| formula | case | method | remark | ¹⁷O quadrupole coupling constant (C_Q) [MHz] |
|---|---|---|---|---|
| amorphous InGaZnO4 (cooled at 3 K/ps) | O atom (bonded to 3 In and 1 Zn; 3.46 Å from the defect) at an O vacancy (charge 0; the missing O was bonded to 1 In, 1 Ga and 2 Zn; nearest metals Ga at 1.6 Å, Zn at 1.9 Å, Zn at 2.5 Å, In at 2.5 Å and Ga at 3.5 Å) | HSE06 on r2SCAN geometries | such values missed their lab check; a learned potential made the glass; the sign means little, as η is near 1 | 2.34 |